{"compound": "orthorhombic Fe-Co-Rh-Ir compound FeCoRhIr", "space_group": "Pmmm, orthorhombic", "method": "r²SCAN", "Fe 3d PDOS at E_F (states/eV/Fe atom)": 0.25, "Co 3d PDOS at E_F (states/eV/Co atom)": 0.56, "Rh 4d PDOS at E_F (states/eV/Rh atom)": 0.56, "Ir 5d PDOS at E_F (states/eV/Ir atom)": 0.62}